Ge3Si5Sn6 (space group P1), Mg_Sn (site 5 of 6), substituted fraction x = 1/12
functional: r²SCAN+rVV10
average DOS within approximately ±0.4 eV of the Fermi level: 0.137 states/eV per atom

Hf3ZrN4 (space group Pm-3m), C substituting for N (next to 6 Hf), 25% C
functional: DFT (PBE)
length of lattice vector a: 4.578 Å
average nearest-neighbor distance at the 6-coordinate dopant site: 2.289 Å
relative change in mean atomic volume: 1.885 %

Mo2Si6W (space group C222)
functional: DFT (LDA)
V/N: 13.1 Å³/atom

Ge2PbSi (space group Cm), (010) surface, 6.3 Å slab
functional: DFT (PBE)
calculated bandgap: 0.00 eV

FeHgPt2 (space group P4/mmm), (110) surface, 6.1 Å slab
functional: DFT (PBE)
surface energy per unit area: 1.30 J m-2

Co3O6Pd2Pt (space group C2/m), (100) surface, 6.3 Å slab
functional: optB88-vdW
E_vac − EF: 5.47 eV

MgScAlO4 (space group R3m), (11-20) surface, 4.9 Å film
functional: DFT (PBE)
surface energy per unit area: 1.31 J m-2

BiSSbTe2 (space group R3m), two-dimensional (2D) nanosheet, 3-layer stack
functional: PBE+D3(BJ)
mean NN distance: 2.962 Å
out-of-plane distance between the outermost atoms: 26.42 Å
average interlayer spacing: 9.744 Å

Mn3Sn (space group P6_3/mmc), (0001) surface, 8.5 Å slab
functional: DFT (PBE)
E_vac − EF: 4.43 eV

Fe2CoPd (space group P4/mmm)
functional: PET-OMat-S (machine-learned potential)
heat of formation: -0.02 eV atom⁻¹

Mg2SiGeO6 (space group Cm)
functional: revTPSS
calculated widest DOS gap near the Fermi level EF: 3.294 eV
calculated gap between the highest occupied and lowest unoccupied levels: 3.294 eV

AlGaSe3 (space group Cm), (010) surface, 7.6 Å slab
functional: HSE06@PBE
calculated minimum direct band gap: 1.835 eV

hexagonal antiperovskite Ba3LiN, Va_N[0], 30-atom supercell, referenced to the pure elements
functional: DFT (PBEsol)
remark: doubtful: two programs disagree under PBEsol
defect formation enthalpy ΔHf: 2.26 eV

diantimony tritelluride (Sb2Te3), Br_Te (3-fold site) in a sheet, substituted fraction x = 1/21
functional: DFT (PBE)
remark: doubtful
E_vac − EF: 4.15 eV

AuCu2AsS4 (space group P-42m), Mg substituting for Au, 1 in 4
functional: DFT (PBE)
substitutional energy: -2.89 eV

ordered HfS0.5Se0.5Te (space group P3m1)
functional: PBE+D3(BJ)
remark: doubtful: the average over energy may be far from the value at the Fermi level itself, and can even change the other way
average DOS within approximately ±0.4 eV of the Fermi level: 0.419 states/eV per atom

SrCu4As2 (space group R-3m)
functional: DFT (r2SCAN)
average DOS within approximately ±0.2 eV of the Fermi level: 0.187 states/eV per atom

ordered Sc0.5In0.5N (space group C2/m), (100) surface, 9.7 Å slab
functional: DFT (PBE)
E_vac − EF: 3.71 eV

ordered In0.5Al0.25Ga0.25As0.75Sb0.25 (space group Pm)
functional: DFT (r2SCAN)
length of lattice vector a: 7.376 Å
lattice parameter b: 4.227 Å
length of lattice vector c: 7.390 Å

ordered Hf0.5Zr0.5O2 (space group Pc), (010) surface, 15.1 Å slab
functional: DFT (LDA)
ionization potential: 7.22 eV

In4NSb3 (space group Amm2), Si_Sb (site 2 of 2), 16.7% Si doping
functional: rSCAN
average DOS within approximately ±0.4 eV of the Fermi level: 0.306 states/eV per atom

FePdSi4 (space group R-3m), (11-20) surface, 3.8 Å slab
functional: DFT (PBEsol)
mean NN distance: 2.314 Å
distance between the top and bottom atomic planes of the slab: 2.100 Å
shortest nearest-neighbor distance: 2.294 Å

ordered Na0.5Li0.5Ag4Cl5 (space group P-1)
functional: DFT (PBE)
heat of formation: -0.72 eV atom⁻¹

AlB3P2Sb2 (space group Cmm2), Si_B (next to 2 P and 2 Sb), substituted fraction x = 1/12
functional: DFT (r2SCAN)
average DOS within approximately ±0.4 eV of the Fermi level: 0.108 states/eV per atom

ordered In0.8Al0.2As0.4Sb0.6 (space group R3m), (11-20) surface, 9.0 Å slab
functional: DFT (r2SCAN)
surface energy per unit area: 0.47 J m-2

ordered Zn0.5Cd0.5Se0.5Te0.5 (space group Cm)
functional: Stillinger-Weber (force field)
Γ-point frequency of the computational cell's topmost phonon branch: 300.7 cm^-1
mixing enthalpy with respect to P3m1 Cd2SeTe and P3m1 Zn2SeTe: 21.82 meV atom⁻¹

ordered CuIn0.25Ga0.75O2 (space group P2/m), Si_Ga (site 1 of 3), substituted fraction x = 1/6
functional: DFT (r2SCAN)
substitutional energy: 0.27 eV

CaMgRb2F6 (space group Fm-3m)
functional: DFT (PBE)
total (electronic + ionic) dielectric constant: 8.2

BInPSb (space group P3m1), (11-20) surface, 5.9 Å slab
functional: DFT (PBE)
mean NN distance: 2.159 Å
distance between the top and bottom atomic planes of the slab: 4.338 Å
shortest nearest-neighbor distance: 1.861 Å

NiSi4Ti (space group R-3m), (11-20) surface, 7.3 Å slab
functional: DFT (LDA)
average DOS within approximately ±0.2 eV of the Fermi level: 0.481 states/eV per atom

sodium iodide (NaI) (space group Fm-3m), (110) surface, 9.1 Å slab
functional: hybrid DFT (HSE06)
calculated bandgap: 4.28 eV
measured: bulk NaI (Fm-3m): band gap 5.9 eV

Ga5NP3As (space group Imm2), (100) surface, 5.6 Å film
functional: DFT (PBEsol)
surface energy per unit area: 0.90 J m-2